HfRhNiCu (space group #47) (ε_biax = -0.8% in the (001) plane) was studied in DFT (r2SCAN) (remark: without LO-TO splitting), where its ω_max(Γ) equals 241 1/cm.
Within DFT (r2SCAN), LiLa2AuO2Se2 (space group #115) is found to have an electron effective mass m* of 0.29 m_0.
Within DFT (r2SCAN), silver gallium selenide (AgGaSe2) (space group #156) is found to have a mass per unit volume of 5.487 g cm⁻³, a mean NN distance of 2.440 Å, a cell length a of 4.095 Å, a cell parameter along the c axis of 6.991 Å and a mean Ag-site bond distance (CN = 4) of 2.597 Å. Experimentally, AgGaSe2 (I-42d) has a density of 5.76 g/cm³.
zinc-blende CdTe (space group F-43m) was studied in hybrid DFT (HSE06), where its theoretical energy band gap equals 1.5 eV. As measured, it has a band gap of 1.45 eV (bulk).